Simulation summary

At the HSEsol level, Mg2Mo3O8 (P63mc) (remark: doubtful: the cell's symmetry or starting geometry may have kept it from a lower structure) shows an electronic DOS in a window of about ±0.4 eV centered on the Fermi energy of 0.000 states/eV per atom.
At the HSEsol level, neutral zirconium on the iron site (Zr(Fe)) in HfZrMnFe (F-43m) (cell size N_atoms = 32) shows an electronic DOS in a window of about ±0.4 eV centered on the Fermi energy of 0.396 states/eV per atom, a spin polarization around the Fermi energy of -2.31 %, a net spin magnetisation per cell of 1.071 μB and a largest local spin magnetic moment μ_spin of 0.675 μB.
According to r2SCAN+rVV10, Sc12ZnIn3 (P4/mmm) has an electronic DOS in a window of about ±0.4 eV centered on the Fermi energy of 1.369 states/eV per atom.
According to DFT-r2SCAN, Ga substituting for Ge (site 2 of 4) in Ta5V5Ge6 (Amm2) (1 in 12) has an electronic DOS in a window of about ±0.4 eV centered on the Fermi energy of 0.583 states/eV per atom.